Computed values

Compound, Space group, Functional, Remark, Formation energy [eV per atom]
AgLa6Mg5, Cmmm, BEEF-vdW, doubtful: it includes the strain energy of another functional's geometry, -0.14
Al4Co4Rh2Ru2Ti3Ta, Fmm2, DFT-PBEsol, -, -0.71
Ta2Te2Se, C2/m, rVV10, -, -0.39
AlCu4, P21/m, DFT-HSE06, doubtful: it includes the strain energy of another functional's geometry, -0.15